HSE06 predicts that B on C's site next to interstitial H in 3C-SiC (F-43m) (3C polytype, charge +1, spin 1/2, about C2v symmetry, nucleus: C with 4 Si at 1.88 to 1.90 Å, 3.1 Å from the atom with the most spin, mean of 2 alike) (remark: probably depends on the cell's size) has a ¹³C Fermi contact term a of 9.39 MHz, an anisotropic ¹³C HFC A_aniso (A∥ = A_iso + 2A_aniso) of 8.32 MHz, a net spin within the atom's Voronoi cell of 0.075 electrons, a N_s↑ − N_s↓ in the atom's PAW sphere of 0.003 electrons and an integrated p spin density inside the atomic PAW sphere of 0.046 electrons.